First-principles data

crystal; symmetry; system; method; result
CaAgPO₄; I-4; -; r2SCAN; "lattice constant a 5.468 Å; lattice constant c 7.736 Å; density 3.488 g/cm³; mean distance to the nearest neighbour 1.761 Å"
CsBe₄P₃; P4/mmm; at a pressure of 4 GPa; PET-OMat-S (machine-learned potential); volume 16 Å³/atom
Cs₂Rb₃LiF₆; C2; -; PBEsol; computed smallest direct gap 4.918 eV
AlIn₃N₂PAs; P1; ε_[001] = -3%, uniaxial; PBEsol; lowest optical phonon at the zone centre (negative if imaginary) 74.68 cm⁻¹